HSE06 hybrid DFT predicts that a P_Se center in cubic Zn₃MgSe₄ [No. 215] (chemically ordered alloy) has a distance from the P atom to its nearest neighbour, Zn (charge +1) of 2.34 Å, a displacement of the P atom from the lattice site (charge +1) of 0.87 Å, a distance from the P atom to its nearest neighbour, Zn (charge 0) of 2.35 Å, a displacement of the P atom from the lattice site (charge 0) of 0.17 Å, a distance from the P atom to its nearest neighbour, Zn (charge -1) of 2.30 Å and a displacement of the P atom from the lattice site (charge -1) of 0.03 Å.